Calculated properties

Within HISS, an O vacancy with added N near the interface of amorphous HfO2 on amorphous InGaZn4O7 (0.9 Å into the amorphous InGaZn4O7 from interface 2) (remark: one site in one model; a metastable level in HSE06; the glass itself may hold the carrier; includes a wider rearrangement of the stack; the same calculation in HSE06 missed its lab check) is found to have an Et − Ev (+4/+3), a-InGaZn4O7 of 3.13 eV, an Et − Ev (+2/+1), a-InGaZn4O7 of 2.94 eV and an Et − Ev (+1/0), a-InGaZn4O7 of 2.80 eV.
Within DFT-HSE06, an O vacancy near the interface of amorphous Al2O3 on amorphous InGaZn4O7 (6.4 Å into the amorphous InGaZn4O7 from interface 1) (remark: one site in one model; the glass itself may hold the carrier; a lower structure may be missing; this method missed its lab check) is found to have an Et − Ev (+2/0), a-InGaZn4O7 of 2.10 eV.